With r²SCAN, we obtain for Cd replacing Sn (Cd_Sn) in ilmenite ZnSnO3 (site fraction 1/8) a substitution energy E_sub of 5.05 eV. Calculations on Sc replacing Hf (Sc_Hf) (site 2 of 2) in rhombohedral Hf2AsP (R3m, rhombohedral) (site fraction 1/26) with GGA-PBEsol yield a substitution energy E_sub of -0.29 eV. Calculations on Mg replacing Ti (Mg_Ti) (3-fold site) in hexagonal Ti3ZnC2 (P63/mmc, hexagonal) (site fraction 1/24) with HSE yield a substitution energy E_sub of 2.45 eV. With HSE, we obtain for Ca replacing Sr (Ca_Sr) in double perovskite Sr2AlTaO6 (site fraction 1/8) a substitution energy E_sub of 0.27 eV. With HSE, we obtain for Ca replacing Y (Ca_Y) in tetragonal YB4 (P4/mbm, tetragonal) (site fraction 1/8) a substitution energy E_sub of 1.26 eV. With DFT-LDA, we obtain for Te replacing I (Te_I) in trigonal ZrVI6 (P-31m, trigonal) (site fraction 1/18) (remark: not the ground state; doubtful: it includes the strain energy of another functional's geometry) a substitution energy E_sub of 1.46 eV. With HSE06+D3(BJ), we obtain for Zn substituting for Al in AlBNP (R3m) (1 in 13) (remark: doubtful: it includes the strain energy of another functional's geometry) a substitution energy E_sub of 2.46 eV. With PET-OMat-S (machine-learned potential), we obtain for Hf replacing Ta (Hf_Ta) in orthorhombic TaCoSi (Pnma, orthorhombic) (site fraction 1/8) a substitution energy E_sub of -0.41 eV. Calculations on S replacing As (S_As) (site 2 of 2) in tetragonal In2Al3As4Sb (I-4m2, tetragonal) (site fraction 1/12) with GGA-PBEsol yield a substitution energy E_sub of 0.13 eV. Calculations on Ba replacing La (Ba_La) in cubic La3Se4 (I-43d, cubic) (site fraction 1/12) with GGA-PBEsol yield a substitution energy E_sub of -0.06 eV. Calculations on As replacing Si (As_Si) in triclinic Cu5Si2S7 (P1, triclinic) (site fraction 1/4) with GGA-PBEsol yield a substitution energy E_sub of 1.88 eV. Calculations on Sc replacing Zr (Sc_Zr) (next to 1 Al, 12 Ni and 3 Zr) in monoclinic Zr3Ni8Al (Cm, monoclinic) (site fraction 1/9) with r²SCAN yield a substitution energy E_sub of -0.16 eV. With r2SCAN+rVV10, we obtain for Au replacing Rh (Au_Rh) in tetragonal RhPt3 (I4/mmm, tetragonal) (site fraction 1/8) a substitution energy E_sub of 0.46 eV. With r²SCAN, we obtain for Zr replacing Ta (Zr_Ta) in rhombohedral TaWMo4Al2 (R-3m, rhombohedral) (site fraction 1/4) a substitution energy E_sub of 0.60 eV. Calculations on Nb substituting for In in Bi2Te3-type In2Te3 (R-3m) (1 in 14) with r2SCAN+rVV10 yield a substitution energy E_sub of -0.06 eV. With PET-OMat-S (machine-learned potential), we obtain for Ag replacing Bi (Ag_Bi) in anti-ThCr2Si2-type La2BiO2 (site fraction 1/5) a substitution energy E_sub of 0.89 eV.